1. monoclinic silver sulphite (space group No. 14): r2SCAN static dielectric constant 9.5
2. orthorhombic SrGa2Te4 (space group No. 66): r2SCAN and r2SCAN+rVV10 static dielectric constant 12.2
3. rhombohedral bismuth(III) sulfide (space group No. 167): r2SCAN and r2SCAN+rVV10 static dielectric constant 78.7; vs measured: Bi2S3 (Pnma): static permittivity = 100 (single crystal)
4. orthorhombic KLi2BO3 (space group No. 62): r2SCAN static dielectric constant 8.7